[DFT (r2SCAN)] RuRhPt2 (R3m): L* value = 91, CIE a* = 0.00, CIELAB yellow-blue coordinate b* = 3, CIELAB chroma C* = 3
[DFT (r2SCAN)] YSc2Ru (Cmcm): NN Sc–Ru separation = 2.71 Å, NN Y–Ru separation = 2.85 Å
[r2SCAN+rVV10] Hg3GaBr (C2): size of the Br NMR quadrupolar coupling C_Q = 149 MHz, highest Br NQR frequency = 76.2 MHz
[DFT (r2SCAN)] WPt (Amm2): interband ε_2 at 3 eV = 28, interband ε_2 at 5 eV = 14
[r2SCAN+U] Cs2SrV3F12 (C2/m): E_VBM − E_VBM(opposite spin) = 4.81 eV, onset of opposite-spin states above the bottom of the conduction band = 1.80 eV
[DFT (r2SCAN)] SrCaZnAl (Amm2): average volume per atom = 30 Å3/atom
[DFT (r2SCAN)] NdBO3 (neodymium borate) (Pnma): electron occupation of the 5d subshell per neodymium atom = 1.1, band center ε_5d − E_VBM of occupied Nd states = -2.90 eV, electron occupation of the 2p subshell per boron atom = 1.0, band center ε_2p − E_VBM of occupied B states = -4.28 eV, electron occupation of the 2p subshell per oxygen atom = 4.9, band center ε_2p − E_VBM of occupied O states = -2.51 eV
[r2SCAN+rVV10] LaCoB (P4/nmm): formation energy per atom = -0.4 eV/atom
[DFT (r2SCAN)] ScCuGe2 (Cmcm): formation energy per atom = -0.4 eV/atom
[r2SCAN+rVV10] Ca3Ag4Bi4 (Immm): free-carrier plasma frequency = 2.83 eV, root-mean-square Fermi velocity = 6.09 ×10⁵ m/s, ρ_0λ product = 39.2 ×10⁻¹⁶ Ω m², minimum unscreened plasma frequency = 1.76 eV, maximum Drude plasma frequency = 3.52 eV, ρλ along the most favorable axis = 27.1 ×10⁻¹⁶ Ω m²
[r2SCAN+U] NaSrCrO4 (P21/m): m_e* at 13° from a = 8.9 m_e, effective electron mass in the b direction = 17 m_e, electron effective mass along a direction 13° from the reciprocal axis c* = 23 m_e
[DFT (r2SCAN)] CaHf7O15 (P1): NN Hf–O separation = 2.00 Å, NN Ca–O separation = 2.31 Å
[DFT (r2SCAN)] Tl2WO4 (P-3m1): electron occupation of the 2p subshell per oxygen atom = 4.8, band center ε_2p − E_VBM of occupied O states = -2.37 eV
[r2SCAN+rVV10] C12H12Ag2CoN8 (P-421c): avg. Bader charge (Ag) = 0.51 e, avg. Bader charge (Co) = 1.27 e, avg. Bader charge (C) = 0.60 e, avg. Bader charge (N) = -1.33 e, avg. Bader charge (H) = 0.10 e
[DFT (r2SCAN)] TbSF (P4/nmm): K/μ = 1.87, speed of sound (longitudinal) = 5.31 km s⁻¹, shear wave velocity = 2.97 km s⁻¹, average speed of sound = 3.31 km s⁻¹, Debye temperature (Θ_D) = 388 K, κ_L,min = 0.97 W/m-K
[r2SCAN+rVV10] HgAuBr4 (C2/c): average volume per atom = 30 Å3/atom
[r2SCAN+rVV10] C14H10CdN6Zn (Cccm): electron occupation of the 2p subshell per nitrogen atom = 3.7, band center ε_2p − E_VBM of occupied N states = -2.83 eV, electron occupation of the 1s subshell per hydrogen atom = 0.7, band center ε_1s − E_VBM of occupied H states = -5.23 eV
[r2SCAN+rVV10 shifted to the HSE06 gap] (Cl3)(AsF6) (P21/c): static refractive index n(0) = 1.64, high-frequency dielectric constant ε_∞ = 2.70, n(589 nm) = 1.68, birefringence in the long-wavelength limit = 0.233, Δn at 589 nm = 0.261, Abbe coefficient = 28
[hybrid DFT (HSE06)] maricite sodium iron(II) phosphate: calculated band-gap energy = 4.1 eV
[r2SCAN+U] CsCr(CO3)2 (R-3): effective valence band density of states (300 K) = 1.2e+21 cm⁻³, ΔE to next VB (same spin) = 0.00 eV, energy separation between the spin-up and spin-down valence-band maxima = 0.49 eV
[DFT (r2SCAN)] TiRh2Pt5 (Pbam): absorption cross section per particle volume (C_abs/V) for a small sphere immersed in water, 400 to 700 nm = 8.2 μm²/μm³, absorption cross section per particle volume (C_abs/V) for a small sphere immersed in water, 700 to 1350 nm = 2.4 μm²/μm³
[r2SCAN shifted to the HSE06 gap] NaOsAsO6 (C2): index of refraction for b-polarized light (589 nm) = 2.15, index of refraction at 589 nm for light polarized 26° from the c-axis = 2.45, n(589 nm) at 52° from the a axis = 2.14
[DFT (r2SCAN)] HfRhIrPt (Pmmm), Mössbauer hyperfine parameters of 193Ir: δ_IS (Ir, rel. to Ir metal) = 0.45 mm/s
[r2SCAN+U+rVV10] Cs3CoBr5 (I4/mcm): effective valence band density of states (300 K) = 4.7e+20 cm⁻³, ΔE to next VB (same spin) = 0.00 eV, energy separation between the spin-up and spin-down valence-band maxima = 0.01 eV